Calculated properties

gas-phase reaction HfCp2(OH)2 → HfCp2(OH) + OH by a collision-limit estimate on CCSD(T)//PBE0-D3(BJ) (remark: not checked against measurements) => maximum possible log10 k∞ at 200 °C, k∞ in s⁻¹ -33.3, maximum possible log10 k∞ at 300 °C, k∞ in s⁻¹ -24.3, maximum possible log10 k∞ at 400 °C, k∞ in s⁻¹ -17.9
Si dangling bond with two N and one O back bonds near the Si(001)/Si2N2O interface, 3.4 Å into the a-Si2N2O from interface 2 by DFT-HSE06 (remark: one site in one model; one charge is only metastable; this method missed its lab check) => ΔQ between the relaxed geometries of charge states 0 and -1 6.0 amu^½ Å
a-In2O3, O atom (neighbours In at 2.09 Å (which has 5 O), In at 2.09 Å (6 O), In at 2.11 Å (5 O)), no defects, quench #1, broadening = 1 eV, energy calibrated to expt. ZnO peak by LAK with a full core hole on r2SCAN geometries (remark: not checked against measurements; a learned potential made the glass) => cross section at the 1st of 2 maxima in the O K-edge NEXAFS spectrum 0.83 Mb, absolute height of the 2nd of 2 peaks in the oxygen K-edge absorption spectrum 0.86 Mb
neutral H atom interacting with a neutral Rh atom in vacuum, Φ = V/VC, with VC the bare-nucleus Coulomb repulsion, lowest electronic state found by scalar-relativistic r2SCAN (remark: not checked against measurements) => screening function of the repulsive pair potential at 0.25 Å 0.228, screening function of the repulsive pair potential at 0.3 Å 0.188, screening function of the repulsive pair potential at 0.35 Å 0.155, screening function of the repulsive pair potential at 0.4 Å 0.126, screening function of the repulsive pair potential at 0.45 Å 0.102, screening function of the repulsive pair potential at 0.5 Å 0.0819
a-HfO2/a-In3GaZn2O8 stack, Hf atom (bonded to 5 O at 1.95 to 2.15 Å and 1 F at 2.17 Å; bonded to the added F; 1.5 Å into the amorphous HfO2 from the interface) at an O vacancy with added F (charge +1; 0.6 Å into the amorphous In3GaZn2O8 from the interface) in a stack by HSE06 ΔSCF (remark: atoms' shifts narrowly missed their lab check; one small model of the interface; includes a wider rearrangement of the stack; the frozen core made Hf's shifts 21% too large in test molecules) => change in the same atom's Hf 4f binding energy on introducing the defect 0.42 eV
Si0.5Ge0.5(100)-(2×1), with one Cl on each dimer atom, etch step Cl2(g) → Cl (held as an anion, near the surface but with no covalent bond to it) + Cl (on the site's own Ge and its neighbour Si), with the surface's Ge-Si (the named bond) parted (the first reaction of Cl2 near the Ge-Si dimer bond of (*Si)2(*SiCl)GeCl), at a site where one Si atom starts bonded to Cl at 2.04, Ge at 2.38, Ge at 2.39, Ge at 2.46 Å, 1.22 nm² cell by RPBE//r2SCAN+rVV10 (remark: r2SCAN+rVV10 missed its lab check on barriers; another bond may react more easily; one random arrangement of the alloy) => activation energy from the adsorbed state 1.01 eV, saddle-point energy relative to the separated reactants 1.13 eV, reverse activation barrier, Ea,rev 0.40 eV, overall activation barrier (maximum energy increase from any state to a subsequent one) 1.13 eV
an isolated pair of neutral O and Cs atoms, lowest electronic state found, head-on collision, by centre-of-mass energy by scalar-relativistic Hartree-Fock (remark: not checked against measurements) => r_min at 1000 eV 0.4781 angstrom, r_min at 3000 eV 0.3112 angstrom
scandium trialuminide [Pm-3m, No. 221], migration of the B interstitial, B2H6/H2 atmosphere at 1 bar per gas, treated as a dilute solid solution with no compound precipitation by PBEsol + harmonic transition-state theory on rescaled r2SCAN geometries and vibrations (remark: not checked against measurements) => log₁₀ of the permeability Φ (atoms m⁻¹ s⁻¹) at 100 °C -13.5, log₁₀ of the permeability Φ (atoms m⁻¹ s⁻¹) at 400 °C 4.8
aqueous conversion of [Fe(NO2)(H2O)5]²⁺ (pentagonal bipyramidal, sextet, ligand bound by 2 O) to [Fe(NO2)(H2O)5]²⁺ (octahedral, sextet, ligand bound by 1 N), ligand, in any protonation state: nitrite by LC-ωPBE-D3(BJ)/SMD//B3LYP-D4 with no outer waters (remark: not checked against measurements) => ΔG⦵ at 25 °C 10.9 kJ mol⁻¹
amorphous In-Ga oxide (In:Ga = 1:2), In atom (bonded to 5 O and 1 H; to 5 O without the defect; 1.88 Å from the defect) at interstitial H (charge -1; as H on metal; nearest metals In at 1.9 Å, In at 1.9 Å, Ga at 2.7 Å, Ga at 2.8 Å and Ga at 3.3 Å) by DFT-r2SCAN (remark: not checked against measurements; a learned potential made the glass; usually not the lowest form at this charge; without the cell's charged background, about 0.2 eV higher per unit of positive charge; with the core hole its sign may differ) => initial-state chemical shift of the In 1s binding energy from its mean in the defect-free film -0.04 eV, In 1s binding energy shift without final-state effects, relative to the same atom in the absence of the defect 0.02 eV
the gas-phase dissociation SnMe2I⁻ → SnMeI + CH3⁻ by ωB97M-V//ωB97X-D3(BJ) (remark: not checked against measurements) => D(0 K) 3.82 eV
diamond-cubic germanium [Fd-3m, No. 227], substitutional Hf atom, at the measured lattice, charge 0, atom: Ge with 3 Ge at 2.44 Å and 1 Hf at 2.60 Å, 2.6 Å from the defect by HSE06 ΔSCF on r2SCAN geometries (remark: such values missed their lab check; one k-point can split like atoms by about 0.3 eV) => Ge 2p XPS chemical shift relative to the defect-free host -0.52 eV
amorphous oxide with a metal composition of In:Ga:Zn = 1:1:4, Zn atom (neighbours O at 1.88, 1.89 and 1.93 Å; nearest metal Ga at 2.77 Å; 2.05 Å from the defect) at an O vacancy (charge +2; the missing O was bonded to 1 In and 3 Zn; nearest metals Zn at 1.9 Å, Zn at 2.1 Å, In at 2.2 Å, Zn at 2.5 Å and Zn at 3.6 Å) by r2SCAN ΔSCF (remark: not checked against measurements; a learned potential made the glass; without the cell's charged background, about 0.2 eV higher per unit of positive charge) => XPS chemical shift ΔEb of the Zn 2p level relative to its mean in the defect-free film 1.03 eV
tetragonal yttrium dicarbide, single-crystalline, specularity parameter p = 0, average over crystal orientations by r2SCAN + SOC + a Boltzmann size-effect model (remark: not checked against measurements; its bulk resistivity comes from a calculation that missed its lab check) => electrical resistivity at T = 295 K for a square cross-section interconnect line with 5 nm width 36.5 micro-ohm cm, electrical resistivity at T = 295 K for a square cross-section interconnect line with 10 nm width 25.5 micro-ohm cm, electrical resistivity at T = 295 K for a square cross-section interconnect line with 20 nm width 20.0 micro-ohm cm, electrical resistivity at T = 295 K for a square cross-section interconnect line with 50 nm width 16.9 micro-ohm cm
a-Ga2O3, 108 O atoms, non-defective cell, melt-quench realization 3 by r2SCAN with semicore states (remark: such values missed their lab check; a learned potential made the glass) => mean absolute C_Q(¹⁷O) (all sites) 5.05 MHz, ⟨abs(C_Q)⟩ of ¹⁷O over the 96 sites with 3 metal–O bonds each 5.25 MHz, ⟨abs(C_Q)⟩ of ¹⁷O over the 11 sites with 4 metal–O bonds each 3.26 MHz
neutral He atom interacting with a neutral Re atom in vacuum, state: lowest found, energy reference: free atoms by scalar-relativistic CCSD(T) (remark: not checked against measurements; lacks spin-orbit coupling, which matters here) => potential energy of interaction with the atoms 3.25 Å apart 0.034 eV
amorphous SiO2 with 4.1 OH per nm², reaction O-[C5H13O2Si]* + MoOCl4 → O-MoCl4(O[C5H13O2Si])* at a full inhibitor layer of trimethoxy(propyl)silane (bound by Si(nPr)(OMe)3 + H* → SiC5H13O2* + CH4O; 2.8 per nm²), less one molecule per cell,, 1.45 nm² cell, gas at 10 Pa by transition-state theory on optB88-vdW//r2SCAN+rVV10 (remark: not checked against measurements; an unconfirmed saddle; one patch of a glass that a learned potential made; the slab has a lower form; with estimated vibrations) => log k (base 10, k in s⁻¹) for the surface reaction from the adsorbed state at 400 °C -6.7
amorphous oxide with a metal composition of In:Ga:Zn = 1:3:2, O atom (neighbours Ga at 1.84 Å (which has 5 O), Ga at 1.85 Å (4 O), In at 2.21 Å (5 O)), lower-energy rearrangement of defect-free quenched sample 2, with a broadening of 1 eV, photon energies calibrated to the peak measured for ZnO by r2SCAN with a full core hole (remark: not checked against measurements; a learned potential made the glass) => cross section at the 1st of 4 maxima in the O K-edge NEXAFS spectrum 1.02 Mb, absolute height of the 2nd of 4 peaks in the oxygen K-edge absorption spectrum 0.89 Mb, oxygen K-edge X-ray absorption cross section at peak 3 of 4 0.61 Mb, σ_peak (O K-edge, peak 4 of 4) 0.44 Mb
second intermediate in the aqueous cleavage of the Si-Si bond of Si(OSiH3)3-SiH3 (a cluster model of silicon under its native oxide) by HF2⁻, 3 further explicit waters, etchant at 1 mol/L, associative path; at this point: with the bond broken and a new group on the center by ωB97M-V/SMD//B3LYP-D4 => IAO partial charge of the central Si 2.00 e, q_IAO(leaving Si) -0.27 e, bond order (Wiberg) of the new Si–F linkage 0.63
solid Hf(C13H14Si)(NMe2)2 (C13H14Si has SMILES c1c[cH-]c([Si]2(c3cc[cH-]c3)CCC2)c1), hypothetical P-1 molecular crystal with 2 formula units in the primitive cell, packing taken from the Zr analog by rev-vdW-DF2 (remark: this method missed its lab check on differences between like compounds; this functional's sublimation energies depend on the pseudopotentials) => sublimation energy at 0 K without ZPE 128.1 kJ mol⁻¹, estimated sublimation enthalpy ΔH_sub at 298 K (static ΔE_sub − 2RT) 123.1 kJ mol⁻¹, crystal dissociation energy into unrelaxed monomers 132.3 kJ mol⁻¹, ΔE_intra (crystal conformation → relaxed gas-phase conformation) -4.2 kJ mol⁻¹
the reaction CH2CHCH2O* → CHCHCH2O* + H* on Co(0001) by optB88-vdW//rev-vdW-DF2 (remark: not checked against measurements) => ΔEr (each adsorbed species calculated separately) 0.11 eV
oxygen-vacancy–nitrogen complex near the interface of an amorphous HfO2 film on amorphous In2O3, 1.0 Å into the a-HfO2 from interface 1 by DFT-r2SCAN (remark: one site in one model; a metastable level in HSE06; the same calculation in HSE06 missed its lab check) => +1/0 trap level above the valence band edge of amorphous In2O3 0.86 eV, 0/-1 trap level above the valence band edge of amorphous In2O3 0.90 eV
rhombohedral lanthanum aluminium oxide, Cu on the Al site, most favourable atomic arrangement for each defect charge by DFT-r2SCAN (remark: rough, as the host's stress is far from linear; not checked against measurements) => lowest eigenvalue of the elastic dipole tensor in charge state -2, with the Fermi level at the VBM (positive for lattice expansion) 16.3 eV, intermediate principal value of the elastic dipole tensor (positive = expansive) for charge state -2, Fermi level at the VBM 18.2 eV, largest principal value of the elastic dipole tensor in charge state -2 with the Fermi level at the VBM (positive for lattice expansion) 18.2 eV
3C-carborundum, H on the C site, charge state +3 by DFT-r2SCAN (remark: rough, as an atom is too loosely held to be harmonic) => H–Si stretching force constant for the nearest Si atom -0.1 eV/Å², bond-stretching force constant between hydrogen and each of its 2nd to 4th closest silicon atoms -1.9 eV/Å²
monoclinic HfO2 [P21/c], interstitial Ru by DD-RSH-CAM (remark: a lower state may be missing; less sure for a partly filled d or f shell; this method missed its lab check) => charge-state transition level (4+/3+) referenced to the VBM 1.57 eV, charge-state transition level (4+/3+) under the CBM 5.22 eV, charge-state transition level (3+/2+) referenced to the VBM 2.42 eV, charge-state transition level (3+/2+) under the CBM 4.36 eV, charge-state transition level (2+/+) referenced to the VBM 3.37 eV, charge-state transition level (2+/+) under the CBM 3.41 eV
pristine amorphous InGaZnO4 surface, etch step *In + *OH + HF(g) → *In-F + H2O(g) (HF turning OH into H2O, with its F going to In; once the site has reacted with 1 HF), 1.16 nm^2 surface supercell by r2SCAN+rVV10 (remark: not checked against measurements; one patch of a glass that a learned potential made) => activation energy from the adsorbed state 0.24 eV, saddle-point energy relative to the separated reactants -0.26 eV, ETS − E_products(ads) 0.15 eV, effective activation energy Ea,eff (largest uphill climb from any state to a later one, desorption included) 0.45 eV
the gas-phase dissociative electron attachment e⁻ + Ru(EtCp)Et(CO)2 → Ru(EtCp)(CO)2 + C2H5⁻ by PBE0-D3(BJ)//ωB97X-D3(BJ) (remark: not checked against measurements) => 0 K thermochemical threshold energy 2.50 eV
CO adsorbed on Rh(211) precovered with 5.6 CO per nm², 1.07 nm² cell by rev-vdW-DF2 => minimum adsorbate–surface C–Rh distance 2.00 angstrom, intra-adsorbate C–O bond length 1.17 angstrom
cubic yttrium sesquioxide [Ia-3, No. 206], Ru on the Y site, 8a site, CN = 6 (O), d_avg = 2.28 Å by DD-RSH-CAM => Ru–O nearest-neighbour bond length for charge -5 2.06 angstrom, magnitude of the Ru displacement from its lattice site for defect charge -5 1.32 angstrom
pseudomorphic Pt on 1L-WSe2 by r2SCAN+rVV10 (remark: this method missed its lab check on wetting) => energy per atom to add ML 1, referenced to strain-free bulk metal (negative if wetting) 2.55 eV, differential formation energy per atom of monolayer 2 (reference: unstrained bulk metal) 0.36 eV, differential formation energy per atom of monolayer 3 (reference: unstrained bulk metal) 0.12 eV, first-monolayer wetting energy per unit area relative to the bulk metal (negative = wetting) 4.33 J/m^2, Eb per atom at 1 ML vs. free atoms (positive = bound) 3.56 eV
the gas-phase reaction Rh(CH2CHCH2)3 → Rh(CH2CHCH2) + CH2CHCH2CH2CHCH2 by transition-state theory on ωB97M(2)//PBE0-D3(BJ) with Lindemann falloff (remark: the same calculation in ωB97M-V missed its lab check on main-group rates; the saddle lies below the separated products) => log10 of the pressure-dependent rate constant in s⁻¹ at 300 °C and 100 Pa of N2 -2.7
transition state 3 in the aqueous-phase In–O scission of the In2O3 model cluster In(OH)2(H2O)-OIn(OH)2(H2O) by H2SO4, 3 further explicit waters, etchant at 1 mol/L, its parts already together, a path on which the metal first binds the new group; at this point: In-O breaks by B3LYP-D4/C-PCM => In(central)–O(leaving) bond length 3.260 angstrom, magnitude of the imaginary vibrational frequency 115 1/cm